Relaxed structures from a DFT study of interstitial O near the interface of monoclinic HfO2(001) on amorphous SiO2

They can include metastable forms and reference structures, such as a clean host or a free molecule. Learned potentials proposed many of the starting structures, and made any amorphous part.

A periodic cell (Hf50O179Si39, charge +1, net moment 1 μB), relaxed in r2SCAN:
268
Lattice="11.4649 0 0 0.1224 11.5557 0 0 0 26.6217" pbc="T T T"
O 10.511 1.851 0.122
O 0.548 4.107 0.085
O 6.116 6.751 0.053
O 2.836 8.638 0.098
O 7.988 8.882 0.112
O 3.462 11.334 0.095
O 1.135 6.779 0.231
O 6.183 4.196 0.329
O 2.805 2.31 0.535
O 9.635 5.319 0.483
O 0.572 9.36 0.504
O 7.456 0.244 0.648
Hf 5.686 11.392 0.711
O 5.185 7.184 0.904
Hf 10.014 9.046 0.977
Hf 3.097 6.716 1.093
Hf 0.795 2.227 1.24
Hf 7.802 4.475 1.267
Hf 9.137 0.779 1.409
Hf 4.744 3.182 1.408
Hf 11.486 5.542 1.609
Hf 2.418 10.112 1.552
Hf 6.939 7.998 1.697
O 1.208 0.312 1.784
O 8.329 2.673 1.819
O 3.646 4.895 1.799
O 5.896 9.693 1.89
O 10.599 7.352 2.014
O 5.475 1.438 2.38
O 10.136 10.674 2.409
O 7.753 6.158 2.464
O 0.889 3.776 2.568
O 3.274 8.32 2.571
O 8.595 8.67 2.741
O 10.825 1.727 2.751
O 6.312 4.005 2.838
O 1.683 6.26 2.753
O 3.894 10.937 2.765
O 3.539 2.833 3.241
O 10.278 5.09 3.225
O 8.153 0.552 3.295
O 1.257 9.727 3.269
O 5.9 7.548 3.467
Hf 7.148 2.28 3.714
Hf 2.621 4.583 3.728
Hf 0.344 11.548 3.674
Hf 9.489 6.97 3.752
Hf 4.861 9.321 3.751
Hf 3.983 1.029 4.048
Hf 8.671 10.313 4.128
Hf 10.861 3.32 4.188
Hf 6.314 5.668 4.197
Hf 1.771 7.935 4.162
O 1.948 0.763 4.416
O 8.86 3.017 4.523
O 4.32 5.362 4.491
O 6.661 10.007 4.466
O 11.235 7.527 4.57
O 5.873 1.298 5.045
O 1.318 3.614 5.114
O 8.22 5.919 5.125
O 10.557 10.544 5.057
O 3.654 8.235 5.158
O 11.159 1.461 5.347
O 4.382 10.707 5.345
O 6.608 3.767 5.401
O 2.058 6.065 5.394
O 8.96 8.375 5.38
O 3.603 2.027 5.91
O 1.365 8.964 5.919
O 8.282 11.291 5.939
O 10.5 4.38 5.961
O 5.952 6.582 6.057
Hf 1.603 1.718 6.31
Hf 6.278 10.945 6.319
Hf 8.481 4.04 6.375
Hf 3.924 6.339 6.394
Hf 10.851 8.606 6.368
Hf 9.911 0.406 6.738
Hf 5.323 2.734 6.74
Hf 0.775 5.049 6.809
Hf 7.699 7.332 6.813
Hf 3.118 9.639 6.761
O 2.147 11.428 7.047
O 8.981 2.226 7.146
O 4.37 4.519 7.146
O 6.717 9.108 7.106
O 11.325 6.846 7.242
O 6.214 1.028 7.668
O 1.656 3.334 7.719
O 10.886 10.257 7.653
O 8.578 5.636 7.779
O 4.009 7.938 7.771
O 4.781 10.503 7.938
O 0.107 1.27 7.957
O 7.019 3.607 8.009
O 2.446 5.902 8.039
O 9.353 8.178 8.035
O 8.833 0.068 8.53
O 4.28 2.416 8.55
O 2.007 9.279 8.507
O 11.157 4.692 8.627
O 6.671 7.02 8.692
Hf 7.916 1.859 8.928
Hf 1.094 11.096 8.897
Hf 3.325 4.195 8.994
Hf 5.668 8.792 8.963
Hf 10.232 6.502 9.089
Hf 4.705 0.583 9.306
Hf 0.163 2.878 9.391
Hf 9.382 9.812 9.378
Hf 7.101 5.191 9.462
Hf 2.497 7.541 9.474
O 2.709 0.236 9.676
O 7.392 9.527 9.728
O 9.64 2.422 9.881
O 5.095 4.874 9.87
O 0.532 7.083 9.93
O 11.266 10.114 10.213
O 6.594 0.827 10.265
O 2.029 3.162 10.31
O 8.972 5.369 10.413
O 4.436 7.72 10.399
O 5.137 10.22 10.522
O 0.463 0.978 10.552
O 7.338 3.279 10.552
O 2.833 5.592 10.645
O 9.691 7.915 10.722
O 4.319 1.604 11.082
O 2.118 8.831 11.111
O 8.97 10.943 11.144
O 11.257 3.851 11.269
Hf 2.312 1.196 11.547
O 6.715 6.093 11.521
Hf 9.218 3.607 11.615
Hf 7.06 10.45 11.618
Hf 4.708 5.902 11.652
Hf 0.117 8.243 11.721
Hf 6.132 2.181 11.816
Hf 10.753 11.527 11.846
Hf 3.861 9.454 11.919
Hf 1.557 4.58 12.05
Hf 8.409 7.013 12.387
O 7.52 8.742 12.366
O 3.031 11.13 12.361
O 5.005 3.84 12.501
O 1.466 6.871 12.581
O 11 9.823 12.716
O 9.641 1.648 12.807
O 7.216 0.654 12.891
O 2.538 2.876 12.856
O 4.013 7.694 13.012
O 0.705 0.654 13.144
O 7.608 3.06 13.066
O 9.355 4.926 13.103
O 5.464 10.493 13.098
O 10.48 7.063 13.164
O 3.283 5.381 13.286
O 4.775 1.576 13.618
Si 3.995 3.082 13.56
Si 2.715 6.876 13.607
Si 8.252 1.693 13.667
O 0.476 4.773 13.666
Si 10.59 5.582 13.945
Si 5.033 0.027 14.261
O 1.602 9.824 14.266
O 8.057 6.919 14.354
Si 0.841 11.294 14.471
O 10.79 11.042 15.043
O 3.875 3.503 15.067
O 2.294 7.404 15.08
O 3.931 10.998 15.096
O 8.207 1.665 15.288
O 6.141 0.238 15.403
O 10.411 5.417 15.542
Si 1.591 8.797 15.539
O 8.938 9.128 15.499
O 1.537 0.422 15.712
Si 8.201 7.684 15.751
O 11.497 8.642 15.916
Si 10.328 9.783 15.973
Si 6.889 1.383 16.25
Si 2.901 11.115 16.321
O 5.999 2.741 16.428
O 6.74 7.89 16.386
Si 4.606 3.587 16.494
O 2.406 9.601 16.701
O 4.779 5.168 16.765
O 9.002 6.926 16.97
Si 10.234 5.889 17.075
O 3.535 2.981 17.528
O 10.196 10.324 17.472
O 3.428 0.323 17.574
O 0.111 6.629 17.595
O 4.544 7.725 17.623
O 7.199 0.788 17.718
Si 6.053 8.333 17.764
Si 4.169 6.165 17.895
O 6.29 9.919 17.871
O 2.585 6.002 18.048
O 10.003 4.697 18.19
Si 3.078 1.696 18.375
O 1.498 1.703 18.679
Si 7.021 11.084 18.725
Si 1.195 6.381 18.758
Si 10.053 10.576 19.047
O 6.618 7.697 19.162
O 4.903 5.688 19.256
O 10.736 0.364 19.427
O 8.459 10.673 19.372
Si 10.706 4.382 19.649
O 1.372 7.711 19.644
O 3.966 1.74 19.706
O 0.656 5.174 19.691
Si 0.372 1.469 19.825
O 10.761 9.368 19.871
O 5.946 11.393 19.892
O 10.999 2.833 19.956
Si 6.096 6.439 20.032
O 7.331 5.439 20.273
O 1.82 10.142 20.448
Si 0.737 8.924 20.472
Si 4.816 0.801 20.698
O 9.779 4.875 20.883
O 1.169 1.019 21.189
O 5.829 1.741 21.523
Si 8.311 5.041 21.492
O 5.448 6.831 21.48
O 3.671 0.011 21.574
Si 2.188 11.261 21.576
O 5.184 4.206 22.039
O 0.529 8.501 22.032
O 7.735 3.644 22.143
Si 6.246 3.026 22.381
Si 5.041 5.727 22.591
O 8.308 6.267 22.584
O 1.692 10.636 23.018
O 3.587 5.899 23.226
Si 0.726 9.357 23.382
O 6.064 5.862 23.838
O 6.11 2.474 23.914
Si 7.449 6.653 23.912
O 10.758 9.82 23.959
O 7.165 8.208 24.241
O 10.155 0.725 24.332
O 11.24 3.015 24.44
O 1.796 4.611 24.418
O 8.273 10.481 24.511
O 3.571 1.457 24.61
Si 3.282 5.173 24.648
O 1.32 8.419 24.57
O 10.825 5.555 24.762
Si 9.811 10.799 24.802
Si 4.868 2.434 24.921
O 4.237 3.906 24.989
Si 0.387 4.365 25.082
Si 11.109 1.634 25.217
O 8.24 6.049 25.191
Si 7.296 9.445 25.29
O 1.149 1.101 25.687
Si 9.74 6.247 25.728
O 5.945 10.178 25.744
O 3.451 6.153 25.872
Si 2.785 1.114 25.985
O 10.196 7.751 26.003
Si 1.331 8.271 26.162
O 5.266 1.837 26.4
O 9.978 10.797 26.426

A periodic cell (Hf50O179Si39, charge +2), relaxed in r2SCAN:
268
Lattice="11.4649 0 0 0.1224 11.5557 0 0 0 26.6217" pbc="T T T"
O 10.503 1.872 0.126
O 0.595 4.105 0.06
O 2.902 8.69 0.098
O 7.965 8.812 0.082
O 3.493 11.387 0.116
O 1.206 6.79 0.246
O 6.49 4.642 0.371
O 9.793 5.418 0.37
O 0.61 9.347 0.535
O 7.451 0.269 0.642
O 2.799 2.324 0.579
O 5.457 7.002 0.715
Hf 5.691 11.392 0.691
Hf 3.539 6.816 0.968
Hf 10.019 9.026 0.977
Hf 0.776 2.243 1.248
Hf 9.15 0.748 1.4
Hf 8.345 4.548 1.494
Hf 4.603 3.144 1.554
Hf 0.181 5.609 1.553
Hf 6.82 7.993 1.645
Hf 2.407 10.114 1.564
O 1.198 0.328 1.786
O 3.628 4.921 1.785
O 8.349 2.636 1.865
O 5.848 9.728 1.882
O 10.615 7.339 2.016
O 5.416 1.404 2.439
O 10.135 10.67 2.412
O 7.74 6.212 2.481
O 0.864 3.804 2.576
O 3.265 8.34 2.573
O 10.808 1.728 2.742
O 6.272 3.978 2.732
O 8.6 8.667 2.726
O 3.84 10.934 2.817
O 10.036 4.944 2.941
O 1.647 6.262 2.859
O 3.468 2.82 3.241
O 8.121 0.528 3.286
O 1.232 9.729 3.279
O 5.846 7.554 3.452
Hf 7.109 2.251 3.69
Hf 9.45 6.994 3.72
Hf 0.322 11.543 3.671
Hf 2.567 4.631 3.756
Hf 4.825 9.326 3.764
Hf 3.952 0.997 4.09
Hf 1.752 7.939 4.147
Hf 8.647 10.294 4.117
Hf 10.823 3.312 4.165
Hf 6.28 5.674 4.155
O 1.914 0.763 4.434
O 8.823 2.998 4.513
O 4.301 5.352 4.482
O 6.636 10.004 4.469
O 11.207 7.484 4.574
O 5.851 1.295 5.066
O 1.276 3.62 5.113
O 8.194 5.914 5.09
O 10.536 10.543 5.058
O 3.629 8.239 5.166
O 11.12 1.482 5.333
O 6.572 3.772 5.349
O 2.055 6.056 5.426
O 8.935 8.369 5.363
O 4.359 10.715 5.365
O 3.571 2.041 5.916
O 10.461 4.45 5.875
O 1.338 8.954 5.929
O 8.263 11.284 5.938
O 5.937 6.581 6.026
Hf 1.57 1.722 6.311
Hf 8.449 4.048 6.341
Hf 6.266 10.94 6.324
Hf 3.914 6.339 6.397
Hf 10.828 8.6 6.359
Hf 9.885 0.407 6.729
Hf 5.306 2.735 6.733
Hf 0.745 5.053 6.802
Hf 7.676 7.327 6.795
Hf 3.09 9.636 6.767
O 2.12 11.427 7.046
O 8.971 2.244 7.136
O 4.357 4.521 7.145
O 6.697 9.101 7.103
O 11.314 6.851 7.252
O 6.197 1.029 7.671
O 1.629 3.341 7.714
O 10.862 10.256 7.653
O 8.555 5.635 7.761
O 3.987 7.933 7.774
O 0.083 1.273 7.948
O 4.764 10.497 7.942
O 6.991 3.611 7.98
O 2.425 5.897 8.048
O 9.332 8.177 8.024
O 8.815 0.076 8.524
O 4.26 2.413 8.541
O 1.993 9.281 8.527
O 11.111 4.682 8.601
O 6.645 7.014 8.677
Hf 7.897 1.865 8.914
Hf 1.071 11.1 8.892
Hf 3.31 4.191 8.986
Hf 5.651 8.79 8.959
Hf 10.213 6.505 9.078
Hf 4.688 0.581 9.3
Hf 0.138 2.879 9.384
Hf 7.079 5.189 9.446
Hf 9.37 9.815 9.366
Hf 2.479 7.527 9.467
O 2.689 0.24 9.668
O 7.378 9.53 9.718
O 9.62 2.424 9.879
O 5.075 4.873 9.865
O 0.511 7.076 9.935
O 11.257 10.106 10.216
O 6.58 0.826 10.262
O 2.011 3.158 10.304
O 8.95 5.379 10.41
O 4.413 7.721 10.401
O 0.442 0.979 10.543
O 7.318 3.282 10.534
O 5.125 10.217 10.521
O 2.816 5.588 10.646
O 9.667 7.926 10.711
O 4.302 1.604 11.076
O 2.102 8.814 11.134
O 8.959 10.943 11.134
O 11.243 3.854 11.263
Hf 2.297 1.194 11.537
O 6.699 6.09 11.51
Hf 9.201 3.612 11.606
Hf 7.047 10.467 11.603
Hf 4.697 5.891 11.655
Hf 0.09 8.259 11.715
Hf 6.119 2.183 11.81
Hf 10.735 11.537 11.846
Hf 3.871 9.436 11.923
Hf 1.558 4.566 12.028
O 7.496 8.737 12.338
O 3.031 11.117 12.34
Hf 8.399 7.008 12.354
O 4.989 3.836 12.502
O 1.459 6.902 12.588
O 10.972 9.832 12.721
O 9.633 1.653 12.803
O 2.526 2.87 12.849
O 7.207 0.661 12.883
O 7.603 3.065 13.049
O 4.021 7.675 13.013
O 0.711 0.644 13.128
O 9.349 4.933 13.1
O 10.467 7.075 13.141
O 5.457 10.492 13.09
O 3.26 5.374 13.28
O 4.763 1.567 13.609
Si 3.981 3.072 13.563
O 0.482 4.822 13.644
Si 2.717 6.873 13.619
Si 8.244 1.699 13.664
Si 10.58 5.606 13.938
Si 5.033 0.025 14.264
O 8.054 6.94 14.326
O 1.603 9.824 14.254
Si 0.85 11.297 14.47
O 10.802 11.048 15.048
O 3.859 3.489 15.069
O 2.301 7.408 15.085
O 3.935 10.978 15.09
O 8.201 1.674 15.281
O 6.143 0.242 15.397
O 10.427 5.443 15.531
Si 1.592 8.803 15.536
O 8.943 9.137 15.489
O 1.556 0.436 15.694
Si 8.197 7.699 15.738
O 11.496 8.633 15.889
Si 10.336 9.782 15.972
Si 6.887 1.388 16.251
O 6.73 7.909 16.35
Si 2.909 11.123 16.321
O 5.997 2.746 16.417
Si 4.604 3.594 16.493
O 4.77 5.18 16.739
O 2.393 9.615 16.699
O 8.983 6.919 16.947
Si 10.231 5.9 17.072
O 3.548 2.993 17.543
O 10.218 10.3 17.477
O 3.453 0.335 17.56
O 0.086 6.662 17.611
O 4.546 7.735 17.606
O 7.201 0.787 17.714
Si 6.059 8.331 17.746
Si 4.158 6.176 17.873
O 6.307 9.913 17.874
O 2.571 6.029 18.009
O 10.013 4.689 18.162
Si 3.106 1.699 18.384
O 1.527 1.691 18.685
Si 7.037 11.08 18.726
Si 1.192 6.392 18.753
O 6.641 7.658 19.118
Si 10.074 10.566 19.052
O 4.88 5.688 19.235
O 10.762 0.353 19.418
O 8.478 10.673 19.366
Si 10.72 4.371 19.621
O 4.006 1.738 19.707
O 0.669 5.163 19.664
O 1.381 7.703 19.663
Si 0.392 1.462 19.822
O 11.012 2.824 19.934
O 10.774 9.363 19.89
O 5.969 11.386 19.898
Si 6.109 6.405 19.99
O 7.322 5.372 20.212
Si 0.752 8.922 20.491
O 1.836 10.139 20.458
Si 4.843 0.794 20.708
O 9.787 4.871 20.848
O 1.183 1.02 21.193
Si 8.312 5.024 21.441
O 5.496 6.807 21.451
O 3.688 0.014 21.578
O 5.859 1.713 21.557
Si 2.206 11.264 21.578
O 5.226 4.185 22.036
O 7.767 3.636 22.139
O 0.558 8.507 22.056
Si 6.283 3.008 22.392
O 8.285 6.291 22.489
Si 5.083 5.712 22.564
O 1.724 10.651 23.03
O 3.608 5.855 23.157
Si 0.766 9.368 23.402
O 6.093 5.874 23.83
Si 7.47 6.694 23.835
O 6.135 2.498 23.942
O 10.796 9.84 23.971
O 7.138 8.237 24.176
O 10.157 0.732 24.353
O 11.203 3.051 24.44
O 1.884 4.477 24.404
O 8.297 10.468 24.525
Si 3.314 5.184 24.601
O 1.367 8.446 24.595
O 3.644 1.542 24.696
O 10.979 5.63 24.695
Si 9.832 10.796 24.813
Si 4.933 2.525 24.993
O 4.35 4.019 25.093
Si 0.447 4.368 25.053
O 8.358 6.154 25.077
Si 11.1 1.667 25.215
Si 7.296 9.43 25.268
Si 9.857 6.335 25.609
O 1.159 1.157 25.685
O 3.397 6.275 25.731
O 5.963 10.202 25.732
Si 2.786 1.154 26.008
O 10.27 7.833 25.951
Si 1.398 8.266 26.187
O 7.36 4.006 26.252
O 9.983 10.793 26.446
O 5.357 2.036 26.51

A periodic cell (Hf50O179Si39, charge +2), relaxed in r2SCAN:
268
Lattice="11.4649 0 0 0.1224 11.5557 0 0 0 26.6217" pbc="T T T"
O 10.524 1.843 0.124
O 0.575 4.092 0.078
O 2.928 8.683 0.108
O 7.968 8.823 0.089
O 3.521 11.387 0.127
O 1.204 6.77 0.234
O 9.725 5.391 0.397
O 0.625 9.318 0.536
O 2.811 2.321 0.599
O 7.46 0.234 0.657
O 5.533 6.925 0.717
Hf 5.698 11.376 0.719
Hf 3.617 6.818 0.967
Hf 10.035 9.018 0.992
Hf 0.782 2.228 1.263
Hf 9.167 0.721 1.401
Hf 4.599 3.142 1.589
Hf 0.204 5.611 1.563
Hf 2.42 10.103 1.577
Hf 8.408 4.512 1.691
Hf 6.84 7.982 1.658
O 1.212 0.314 1.789
O 8.359 2.582 1.829
O 3.637 4.923 1.78
O 5.846 9.704 1.874
O 10.618 7.323 2.02
O 10.154 10.653 2.418
O 5.431 1.401 2.454
O 7.757 6.216 2.521
O 0.88 3.788 2.591
O 6.356 4.008 2.618
O 3.282 8.32 2.574
O 10.82 1.712 2.747
O 8.614 8.665 2.733
O 3.859 10.926 2.818
O 1.639 6.249 2.875
O 10.074 4.936 2.961
O 8.144 0.525 3.302
O 3.493 2.821 3.269
O 1.251 9.719 3.281
O 5.852 7.55 3.453
Hf 7.108 2.232 3.683
Hf 0.337 11.53 3.684
Hf 2.568 4.63 3.779
Hf 9.465 7.013 3.753
Hf 4.836 9.317 3.777
Hf 3.962 0.981 4.115
Hf 8.658 10.29 4.137
Hf 10.856 3.284 4.196
Hf 6.285 5.675 4.175
Hf 1.77 7.929 4.162
O 1.924 0.757 4.439
O 8.824 3.038 4.462
O 4.312 5.345 4.476
O 6.646 9.999 4.466
O 11.224 7.482 4.581
O 5.869 1.286 5.069
O 1.3 3.614 5.13
O 8.212 5.916 5.098
O 10.553 10.542 5.065
O 3.645 8.233 5.172
O 11.132 1.48 5.339
O 6.574 3.764 5.32
O 2.07 6.052 5.431
O 8.953 8.371 5.37
O 4.37 10.71 5.369
O 3.585 2.021 5.929
O 10.475 4.429 5.884
O 1.351 8.95 5.927
O 8.274 11.265 5.95
O 5.949 6.572 6.028
Hf 1.585 1.71 6.336
Hf 8.454 4.044 6.341
Hf 6.276 10.93 6.34
Hf 3.923 6.331 6.416
Hf 10.847 8.595 6.381
Hf 9.896 0.396 6.749
Hf 5.32 2.729 6.746
Hf 0.758 5.045 6.829
Hf 7.689 7.322 6.818
Hf 3.101 9.626 6.785
O 8.967 2.231 7.111
O 4.369 4.513 7.145
O 6.706 9.092 7.104
O 2.134 11.418 7.053
O 11.329 6.845 7.258
O 6.206 1.017 7.672
O 1.642 3.325 7.725
O 10.874 10.244 7.66
O 8.567 5.621 7.758
O 4.001 7.922 7.78
O 4.775 10.487 7.948
O 0.094 1.26 7.954
O 6.999 3.603 7.971
O 9.342 8.166 8.029
O 2.437 5.884 8.053
O 8.829 0.071 8.53
O 4.276 2.409 8.545
O 1.997 9.268 8.519
O 11.127 4.674 8.604
O 6.66 7.007 8.677
Hf 7.906 1.858 8.92
Hf 1.085 11.088 8.911
Hf 3.322 4.186 9.008
Hf 5.661 8.784 8.977
Hf 10.223 6.497 9.098
Hf 4.697 0.575 9.315
Hf 0.154 2.871 9.402
Hf 9.379 9.803 9.389
Hf 7.09 5.183 9.462
Hf 2.491 7.526 9.496
O 2.7 0.234 9.675
O 7.386 9.524 9.722
O 9.63 2.422 9.865
O 5.089 4.865 9.87
O 0.527 7.056 9.945
O 11.265 10.106 10.221
O 6.593 0.825 10.262
O 2.024 3.159 10.313
O 8.965 5.363 10.401
O 4.437 7.714 10.402
O 7.329 3.275 10.534
O 5.133 10.216 10.529
O 0.453 0.974 10.556
O 2.835 5.588 10.658
O 9.687 7.916 10.712
O 4.312 1.602 11.078
O 2.118 8.813 11.122
O 8.97 10.932 11.144
O 11.25 3.849 11.261
O 6.713 6.081 11.509
Hf 2.305 1.191 11.556
Hf 9.212 3.601 11.611
Hf 7.057 10.448 11.623
Hf 4.706 5.89 11.668
Hf 0.115 8.23 11.734
Hf 6.127 2.174 11.817
Hf 3.866 9.444 11.932
Hf 10.752 11.515 11.861
Hf 1.553 4.574 12.063
Hf 8.401 7.005 12.389
O 7.508 8.732 12.355
O 3.029 11.121 12.352
O 5.003 3.835 12.506
O 1.465 6.862 12.605
O 10.996 9.809 12.726
O 9.639 1.645 12.799
O 7.217 0.649 12.889
O 2.538 2.869 12.859
O 4.023 7.669 13.006
O 0.708 0.647 13.149
O 7.607 3.053 13.053
O 9.345 4.918 13.097
O 5.463 10.489 13.104
O 10.472 7.05 13.152
O 3.279 5.365 13.302
O 4.78 1.571 13.61
Si 3.993 3.075 13.569
Si 2.723 6.865 13.622
Si 8.253 1.69 13.666
O 0.46 4.754 13.664
Si 10.58 5.574 13.944
Si 5.041 0.027 14.269
O 8.049 6.912 14.346
O 1.62 9.83 14.271
Si 0.855 11.297 14.487
O 3.871 3.473 15.081
O 2.326 7.412 15.092
O 3.938 11.003 15.104
O 10.806 11.034 15.058
O 8.214 1.668 15.284
O 6.151 0.244 15.406
O 10.412 5.427 15.54
Si 1.614 8.803 15.546
O 8.964 9.109 15.487
O 1.551 0.434 15.72
Si 8.198 7.682 15.743
O 11.521 8.627 15.908
Si 10.348 9.763 15.977
Si 6.9 1.388 16.255
Si 2.915 11.13 16.336
O 6.016 2.751 16.429
O 6.735 7.929 16.354
Si 4.619 3.593 16.498
O 4.776 5.183 16.734
O 2.416 9.616 16.713
O 8.969 6.902 16.967
Si 10.218 5.885 17.076
O 10.214 10.278 17.485
O 3.453 0.34 17.582
O 3.571 2.999 17.562
O 0.075 6.646 17.616
O 4.547 7.735 17.611
O 7.211 0.787 17.721
Si 6.059 8.337 17.748
Si 4.155 6.176 17.864
O 6.297 9.919 17.902
O 2.568 6.026 18.003
O 10.007 4.671 18.171
Si 3.114 1.708 18.399
O 1.535 1.714 18.702
Si 1.187 6.38 18.749
Si 7.043 11.087 18.738
O 6.645 7.652 19.115
Si 10.078 10.56 19.055
O 4.872 5.681 19.23
O 10.775 0.346 19.408
O 8.484 10.675 19.377
Si 10.72 4.36 19.623
O 4.008 1.744 19.731
O 0.672 5.148 19.664
O 1.374 7.69 19.663
Si 0.395 1.458 19.826
O 10.774 9.362 19.907
O 5.989 11.41 19.919
O 11.005 2.815 19.956
Si 6.101 6.401 19.976
O 7.309 5.362 20.211
Si 0.753 8.909 20.494
O 1.841 10.122 20.466
Si 4.841 0.796 20.726
O 9.785 4.87 20.85
O 1.182 1.006 21.198
Si 8.308 5.021 21.429
O 5.485 6.814 21.435
O 3.688 0.003 21.587
O 5.837 1.714 21.607
Si 2.205 11.251 21.582
O 5.225 4.197 22.058
O 0.566 8.486 22.06
O 7.764 3.644 22.151
Si 6.281 3.019 22.412
O 8.279 6.299 22.474
Si 5.062 5.731 22.552
O 1.719 10.638 23.036
O 3.587 5.863 23.149
Si 0.77 9.348 23.404
O 6.065 5.943 23.819
Si 7.445 6.744 23.784
O 6.152 2.534 23.977
O 10.792 9.801 23.976
O 7.175 8.279 24.166
O 10.2 0.707 24.347
O 11.24 3.025 24.441
O 1.878 4.515 24.439
O 8.306 10.5 24.543
Si 3.311 5.218 24.609
O 1.379 8.432 24.601
O 3.672 1.563 24.726
O 10.93 5.585 24.715
Si 9.853 10.782 24.816
Si 4.942 2.565 25.022
O 4.354 4.06 25.108
Si 0.442 4.353 25.072
O 8.332 6.195 25.059
Si 11.132 1.643 25.218
Si 7.309 9.461 25.285
O 7.817 4.255 25.398
O 1.188 1.139 25.692
O 3.414 6.327 25.72
Si 9.844 6.305 25.65
O 5.961 10.21 25.735
Si 2.807 1.153 26.026
O 10.236 7.806 25.96
Si 1.433 8.247 26.191
O 10.006 10.774 26.448
O 5.391 2.099 26.537
O 7.178 4.318 26.465
